First-principles data

compound & space group & method & result \\
\hline
orthorhombic Ir$_{5}$PtTi$_{2}$ & #55 & DFT-r2SCAN & mean Bader atomic volume of titanium 8.3 Å3; mean Bader atomic volume of iridium 16.3 Å3; mean Bader atomic volume of platinum 16.7 Å3 \\
orthorhombic Hg$_{3}$S$_{2}$Tl$_{2}$ & #65 & r2SCAN+rVV10 & mean Bader atomic volume of mercury 33.8 Å3; mean Bader atomic volume of thallium 27.9 Å3; mean Bader atomic volume of sulfur 26.8 Å3 \\
monoclinic C$_{15}$H$_{17}$FN$_{2}$O$_{5}$ & #4 & r2SCAN+rVV10 & mean Bader atomic volume of carbon 8.8 Å3; mean Bader atomic volume of hydrogen 6.3 Å3; mean Bader atomic volume of oxygen 14.2 Å3; mean Bader atomic volume of nitrogen 8.2 Å3; mean Bader atomic volume of fluorine 16.9 Å3 \\
tetragonal Mg$_{4}$MnPd$_{15}$ & #123 & DFT-r2SCAN & mean Bader atomic volume of magnesium 5.4 Å3; mean Bader atomic volume of manganese 10.8 Å3; mean Bader atomic volume of palladium 18.0 Å3 \\
monoclinic Ir$_{2}$MnNa$_{2}$S$_{6}$ & #12 & DFT-r2SCAN & mean Bader atomic volume of sodium 9.5 Å3; mean Bader atomic volume of manganese 9.5 Å3; mean Bader atomic volume of iridium 15.8 Å3; mean Bader atomic volume of sulfur 25.1 Å3 \\
monoclinic Ca$_{4}$F$_{2}$O$_{3}$ & #12 & DFT-r2SCAN & mean Bader atomic volume of calcium 12.0 Å3; mean Bader atomic volume of oxygen 18.2 Å3; mean Bader atomic volume of fluorine 16.5 Å3 \\
Rb3GaBi2 & Ibam & r2SCAN+rVV10 & mean Bader atomic volume of rubidium 34.8 Å3; mean Bader atomic volume of gallium 22.3 Å3; mean Bader atomic volume of bismuth 62.2 Å3 \\
Ce2Ni21B6 & Fm-3m & DFT-r2SCAN & mean Bader atomic volume of cerium 16.1 Å3; mean Bader atomic volume of nickel 10.5 Å3; mean Bader atomic volume of boron 7.5 Å3 \\
monoclinic AsF$_{8}$Sb & #11 & r2SCAN+rVV10 & mean Bader atomic volume of antimony 8.3 Å3; mean Bader atomic volume of arsenic 13.7 Å3; mean Bader atomic volume of fluorine 15.7 Å3 \\
triclinic C$_{14}$H$_{28}$CuN$_{2}$O$_{12}$S$_{2}$ & #2 & r2SCAN+rVV10 & mean Bader atomic volume of nitrogen 13.3 Å3; mean Bader atomic volume of hydrogen 4.3 Å3; mean Bader atomic volume of copper 9.7 Å3; mean Bader atomic volume of carbon 10.9 Å3; mean Bader atomic volume of oxygen 17.2 Å3; mean Bader atomic volume of sulfur 3.6 Å3 \\
rhombohedral CaNiPt$_{2}$ & #166 & DFT-r2SCAN & mean Bader atomic volume of calcium 12.7 Å3; mean Bader atomic volume of nickel 12.8 Å3; mean Bader atomic volume of platinum 21.3 Å3 \\
elpasolite Br$_{6}$CeCs$_{2}$Li & - & r2SCAN+U & mean Bader atomic volume of cesium 41.3 Å3; mean Bader atomic volume of lithium 4.0 Å3; mean Bader atomic volume of cerium 20.5 Å3; mean Bader atomic volume of bromine 41.7 Å3 \\
tetragonal O$_{2}$P$_{3}$Sr$_{6}$ & #139 & r2SCAN+rVV10 & mean Bader atomic volume of strontium 19.5 Å3; mean Bader atomic volume of phosphorus 43.7 Å3; mean Bader atomic volume of oxygen 17.4 Å3 \\
SrLaCuRuO6 & Pc & r2SCAN+U & mean Bader atomic volume of strontium 15.4 Å3; mean Bader atomic volume of lanthanum 17.6 Å3; mean Bader atomic volume of copper 8.6 Å3; mean Bader atomic volume of ruthenium 9.6 Å3; mean Bader atomic volume of oxygen 12.0 Å3 \\
tetragonal BCo$_{2}$Ga$_{2}$La & #123 & DFT-r2SCAN & mean Bader atomic volume of lanthanum 21.1 Å3; mean Bader atomic volume of cobalt 12.8 Å3; mean Bader atomic volume of gallium 17.0 Å3; mean Bader atomic volume of boron 10.0 Å3 \\
triclinic C$_{14}$H$_{10}$O$_{5}$ & #2 & r2SCAN+rVV10 & mean Bader atomic volume of carbon 9.6 Å3; mean Bader atomic volume of hydrogen 5.1 Å3; mean Bader atomic volume of oxygen 16.4 Å3 \\
orthorhombic MnSbTe$_{3}$ & #62 & r2SCAN+rVV10 & mean Bader atomic volume of manganese 13.2 Å3; mean Bader atomic volume of antimony 27.3 Å3; mean Bader atomic volume of tellurium 35.7 Å3 \\
tetragonal AgNa$_{2}$NbSe$_{4}$ & #121 & DFT-r2SCAN & mean Bader atomic volume of sodium 10.5 Å3; mean Bader atomic volume of silver 21.5 Å3; mean Bader atomic volume of niobium 15.0 Å3; mean Bader atomic volume of selenium 34.5 Å3 \\
monoclinic Ba$_{3}$Sn$_{2}$Zn$_{2}$ & #12 & DFT-r2SCAN & mean Bader atomic volume of barium 31.6 Å3; mean Bader atomic volume of zinc 29.0 Å3; mean Bader atomic volume of tin 46.5 Å3 \\
orthorhombic In$_{5}$Te & #65 & DFT-r2SCAN & mean Bader atomic volume of indium 27.1 Å3; mean Bader atomic volume of tellurium 35.3 Å3 \\
orthorhombic Ba$_{3}$Ge$_{4}$In$_{4}$ & #71 & DFT-r2SCAN & mean Bader atomic volume of barium 28.5 Å3; mean Bader atomic volume of indium 27.2 Å3; mean Bader atomic volume of germanium 30.6 Å3 \\
rhombohedral MoSTe & #160 & r2SCAN+rVV10 & mean Bader atomic volume of molybdenum 14.3 Å3; mean Bader atomic volume of tellurium 27.5 Å3; mean Bader atomic volume of sulfur 22.6 Å3 \\
cubic Co$_{4}$CrHf & #216 & DFT-r2SCAN & mean Bader atomic volume of hafnium 13.2 Å3; mean Bader atomic volume of chromium 12.4 Å3; mean Bader atomic volume of cobalt 13.0 Å3 \\
rhombohedral O$_{10}$Pu$_{4}$Zr & #166 & r2SCAN+U & mean Bader atomic volume of plutonium 15.1 Å3; mean Bader atomic volume of zirconium 10.2 Å3; mean Bader atomic volume of oxygen 12.1 Å3 \\